Computed values

HSE predicts that orthorhombic rubidium gold oxide RbAuO2 (Cmcm) has a calculated minimum direct band gap of 3.76 eV.